When Bi4SSeTe4 (C2/m) (at 2 GPa) is calculated with PBE+D3(BJ), the calculated energy band gap is 0.00 eV.

When PbSi2CGe2 (P3m1) (-1.6% biaxial strain in the (0001) plane) is calculated with r2SCAN+rVV10, the calculated energy band gap is 0.00 eV.

We ran GW (G0W0 from PBE) on GaInS2 (P-6m2) (+4.5% isotropic strain within the (0001) plane) and found that its calculated energy band gap is 0.92 eV.

When HfTi3Si4 (Pm) (Pm order with 30% unlike pairs) is calculated with DFT-LDA, the calculated energy band gap is 0.00 eV.